DFT results

1. single Zn adatom on a free-standing pristine 1T-HfSe₂ monolayer: r2SCAN+rVV10 (remark: not checked against measurements; may not be converged) barrier to pass through the sheet from where it lands 2.65 eV
2. the reaction Cu(dmap)* + H* → Cu* + Hdmap* on Al-terminated θ-CuAl2(001), Hdmap: 1-dimethylamino-2-propanol, dmap: 1-dimethylamino-2-propoxide: rev-vdW-DF2 (remark: this method missed its lab check; the saddle is only one stage's, and another may be higher; DFT didn't follow the whole path) activation barrier from the separately adsorbed reactants 1.74 eV
3. Al–ligand bond cleavage on Al-terminated Al₃Ti(110) (Al(CH₃CH(CH₂)CH₃)Br* → AlBr* + CH₃CH(CH₂)CH₃*): r2SCAN+rVV10//rev-vdW-DF2 (remark: the same calculation in rev-vdW-DF2 missed its lab check; the top lies below the separated reactants or products) activation barrier from the adsorbed reactant 0.43 eV
4. amorphous TiO₂ with 4.1 OH/nm², MoO2Cl2 adsorbed on a full inhibitor layer of butylphosphonic acid (bound by BuPO3H2 + OH* → PC4H10O3* + H2O; 3.4 per nm²), at a gas pressure of 10 Pa, in a 1.46 nm² simulation cell: transition-state theory on ωB97M-V//r2SCAN+rVV10 (remark: not checked against measurements; one patch of a glass that a learned potential made; with estimated vibrations) log10 of the equilibrium fractional coverage by the intact molecule, ignoring reactions (400 °C) -8.3